Calculations on SiCl2* on Si-terminated NiSi2(111) with rev-vdW-DF2 yield a minimum Si(ads)-Si(surf) bond distance of 2.44 Å and a length of the longest Cl-Si bond within the adsorbed species of 2.10 Å.